Simulation summary

[HSE06 ΔSCF on r2SCAN geometries] non-crystalline InGaZnO4, Zn atom (neighbours O at 1.91, 1.96, 1.99 and 2.24 Å; nearest metal Ga at 2.90 Å), non-defective cell, melt-quench realization 2 (remark: not checked against measurements; a learned potential made the glass): ΔBE(Zn 2p) relative to the Zn mean in the defect-free film = -0.06 eV